| Compound | Symmetry | System | Functional | Remark | Result |
|---|---|---|---|---|---|
| hexagonal MoP | P-6m2, #187 | Ge impurity, chemical potentials bounded by the elemental phases or spontaneous vacancy formation, competing compounds not considered | r2SCAN meta-GGA | not checked against measurements | equilibrium activation energy of diffusion as an interstitial, from its most stable site (Mo-rich) 7.42 eV; equilibrium activation energy of diffusion as an interstitial, from its most stable site (P-rich) 6.01 eV |
| decomposition of Co(CH2CHCH2)(CO)3* to Co(CH2CHCH)(CO)3* + H* over Co/Si-terminated CoSi(100) in the presence of preadsorbed atomic iodine (5.1 atoms/nm²) | - | periodic surface cell of 1.56 square nanometres | harmonic transition-state theory on optB88-vdW//rev-vdW-DF2 | the same calculation in rev-vdW-DF2 missed its lab check on clean surfaces' barriers; may be too fast, as any rise to the separated fragments isn't counted | log10 of the forward rate constant in s⁻¹ (200 °C) -8.8; log10 of the forward rate constant in s⁻¹ (300 °C) -5.5; log10 of the forward rate constant in s⁻¹ (400 °C) -3.2; log10 of the reaction probability per collision from the gas (300 °C, if the layer doesn't block it) -18.4 |